Simulation summary

Calculations on trigonal In3Sb2 (indium antimonide) (space group P-3m1) with PBEsol+D3 (remark: doubtful: it includes the strain energy of another functional's geometry) yield a formation energy of 0.03 eV atom⁻¹.
Calculations on hexagonal MoPt3 intermetallic (space group P63/mmc) with r2SCAN yield a formation energy of -0.25 eV atom⁻¹.
With MACE-MPA-0 (machine-learned potential), we obtain for orthorhombic Mg5TiAl2 intermetallic (space group C222) a formation energy of 0.03 eV atom⁻¹.
Calculations on tetragonal ordered HgS0.8Te0.2 (space group I-4) with r2SCAN yield a formation energy of -0.21 eV atom⁻¹.
Calculations on TaGaSeCl4 (space group C2) with r2SCAN yield a formation energy of -1.18 eV atom⁻¹.
With SevenNet-l3i5 (machine-learned potential), we obtain for tetragonal YNiHgGe2 (yttrium nickel mercury germanide) (space group I-4m2) a formation energy of -0.29 eV atom⁻¹.
Calculations on rhombohedral BeHgZn2S4 (beryllium mercury zinc sulfide) (space group R3m) with MACE-MPA-0 (machine-learned potential) yield a formation energy of -0.63 eV atom⁻¹.
Calculations on BaN6 (space group Fddd) with PBEsol yield a formation energy of -0.27 eV atom⁻¹. In experiments on BaN6 (P21/m), the formation enthalpy is -22.3 kJ/mol (298.15 K).